Compound & Case & Theory & Remark & Net Mo growth per cycle (300 °C) [atoms/nm²] \\
\hline
thermal (plasma-free) ALD of Mo on Mo(321), MoO2I2 + NH3 chemistry & doses: 10 Pa for 2 s then 100 Pa for 10 s, with 5 s purges & a mean-field microkinetic model on optB88-vdW//rev-vdW-DF2 (worse than guessing on published processes) & this model missed its lab check; every site acts as a step edge in the model; saturation is unsure, as dense layers rebuild the surface; no growth of Mo, with solid MoO2 favoured; that may be false, as this functional puts deposition too far uphill; the precursor alone deposits more if its residues can form a compound & 0.00 \\